Simulation summary

gas-phase insertion reaction of SiH2 with Ta(CH3)3Cl2 giving Ta(SiH2CH3)(CH3)2Cl2 | ωB97X-D3(BJ) | q_Hirshfeld(Ta) in the product: 0.57 e | q_Hirshfeld(Si) in the product: 0.15 e